{"compound": "trigonal Al3Pt2", "space_group": "P-3m1, #164", "system": "uniaxial strain ε = -1% along [11-20]", "method": "hybrid DFT (HSE06)", "theoretical VBM–CBM gap [eV]": 0.00}
{"compound": "monoclinic YBa5C6", "space_group": "C2/m, #12", "system": "uniaxial strain ε = +0.75% along [010]", "method": "SCAN+rVV10", "theoretical VBM–CBM gap [eV]": 0.00}
{"compound": "tetragonal Hg2ZrSb", "space_group": "I-4m2, #119", "system": "-2.4% biaxial strain parallel to (001)", "method": "DFT-LDA", "mean atomic volume [Å^3/atom]": 20.6}
{"compound": "tetragonal SnPb3Se4", "space_group": "I4/mmm, #139", "method": "TM", "optical reflectance for 589 nm light [%]": 54.63, "refractive index n (λ = 589 nm)": 5.553, "k (589 nm)": 2.453, "refractive index n (λ = 193 nm)": 1.286, "k (193 nm)": 1.458}
{"compound": "Ti2AlN", "space_group": "P63/mmc", "method": "DFT (PBEsol)", "electronic density of states near the Fermi level (within about 0.2 eV) [states/eV per atom]": 0.463}
{"compound": "hexagonal CHF3", "space_group": "P63, #173", "system": "P = 3 GPa", "method": "r2SCAN+D3(BJ)", "effective mass of electrons [m0]": 2.57}
{"compound": "Zr3PdNi3Bi4", "space_group": "Pm", "method": "SOGGA", "mean atomic volume [Å^3/atom]": 20.0}
{"compound": "trigonal V2NbCr3N6", "space_group": "P3m1, #156", "method": "hybrid DFT (HSE06)", "remark": "doubtful", "theoretical VBM–CBM gap [eV]": 0.00}
{"compound": "PtRuGeSi", "space_group": "Pm", "method": "DFT (r2SCAN)", "mass per unit volume [g cm⁻³]": 11.12, "mean nearest-neighbour distance [Å]": 2.447, "cell parameter a [Å]": 5.728, "b-axis lattice constant [Å]": 3.234, "unit cell dimension c [Å]": 6.399, "cell angle beta (conventional cell) [deg]": 90.09}
{"compound": "trigonal Sn3Hf2Te10", "space_group": "P-3m1, #164", "system": "+2% biaxial strain parallel to (0001)", "method": "r2SCAN+D3(BJ)", "out-of-plane strain normal to (0001) [%]": -2.525}
{"compound": "hexagonal LaF3 (lanthanum trifluoride)", "space_group": "P63/mmc, #194", "system": "uniaxial strain ε = +1% along [0001]", "method": "QSGW", "theoretical VBM–CBM gap [eV]": 12.81, "measured": "unstrained LaF3 (P-3c1): band gap 9.7 eV"}
{"compound": "monoclinic Sn5MgSe6", "space_group": "C2/m, #12", "method": "hybrid DFT (HSE06)", "E_f [eV atom⁻¹]": -0.54}
{"compound": "Mo3Ir2Cu3", "space_group": "R32", "method": "vdW-DF2", "electronic density of states near the Fermi level (within about 0.2 eV) [states/eV per atom]": 0.712}
{"compound": "monoclinic Pt4Zr2HfAs4", "space_group": "Pm, #6", "method": "DFT (r2SCAN)", "mean atomic volume [Å^3/atom]": 18.2}
{"compound": "ZrSnSi2O8", "space_group": "I-4", "method": "MS-B86bl", "effective mass of electrons [m0]": 0.47}
{"compound": "laitakarite (Bi4Se3)", "space_group": "R-3m, #166", "system": "+2.4% [11-20] uniaxial strain, lateral dimensions fixed", "method": "PET-MAD-S 1.6+D3(BJ) (machine-learned potential)", "ΔE vs. the undeformed cell [meV atom⁻¹]": 3.529, "uniaxial stress (tension positive) [GPa]": 1.488}
{"compound": "SrCrO2", "space_group": "P4/mmm", "method": "optB88-vdW", "remark": "not the ground state", "mean atomic volume [Å^3/atom]": 13.7}
{"compound": "orthorhombic Sn4Ir4MgLi", "space_group": "Pmm2, #25", "system": "-0.75% biaxial strain parallel to (001)", "method": "DFT (PBEsol)", "electronic density of states near the Fermi level (within about 0.2 eV) [states/eV per atom]": 0.412, "mean biaxial stress (tension positive) [GPa]": -1.209}
{"compound": "tetragonal Pt8Ti", "space_group": "I4/mmm, #139", "system": "uniaxial strain ε = -1% along [110]", "method": "DFT (r2SCAN)", "average Poisson strain [%]": 0.391}
{"compound": "hexagonal HgBaGe", "space_group": "P63/mmc, #194", "method": "SevenNet-0 (machine-learned potential)", "remark": "without LO-TO splitting", "highest optical phonon frequency at Γ [cm⁻¹]": 122}
{"compound": "C20H10N2", "space_group": "P-1", "system": "at 4.5 GPa", "method": "rVV10", "remark": "doubtful: the cell isn't fully relaxed", "lowest optical-branch frequency at the BZ center (negative for an imaginary mode) [cm⁻¹]": 61.79}
{"compound": "tetragonal Zn4Cu3Ag", "space_group": "P4/mmm, #123", "system": "uniaxial strain ε = -0.75% along [001]", "method": "DFT (r2SCAN)", "cell parameter a [Å]": 3.985, "unit cell dimension c [Å]": 6.664, "mass per unit volume [g cm⁻³]": 8.790, "mean nearest-neighbour distance [Å]": 2.565, "longest Ag bond length in the first coordination shell [Å]": 2.818}
{"compound": "monoclinic LiKRbP", "space_group": "P21/m, #11", "method": "hybrid DFT (HSE06)", "effective mass of electrons [m0]": 0.22}
{"compound": "orthorhombic Zn6TiY5", "space_group": "Immm, #71", "method": "MACE-MPA-0 (machine-learned potential)", "mean atomic volume [Å^3/atom]": 21.6}